Calculated properties

formula  space group  system  functional  remark  result
Ba2In7Sn  P-4m2  at 0.5 GPa  r²SCAN  doubtful  DOS within ~0.2 eV of E$_{F}$ 0.258 states/eV per atom
AlMnPd$_{6}$  P4/mmm  -  OFR2  -  DOS within ~0.2 eV of E$_{F}$ 0.852 states/eV per atom; spin polarisation in the vicinity of the Fermi level -1.21 %; largest atomic spin magnetic moment 3.885 Bohr magnetons
Nb$_{2}$Co$_{3}$Al  P4/mmm  +4.5% biaxial strain in the (110) plane  GGA-PBEsol  -  DOS within ~0.2 eV of E$_{F}$ 0.916 states/eV per atom; strain energy per atom 35.87 meV per atom; half-trace of the in-plane stress tensor (compression negative) 9.182 GPa
Ba2RuAu  R3m  -  LDA  -  DOS within ~0.2 eV of E$_{F}$ 0.696 states/eV per atom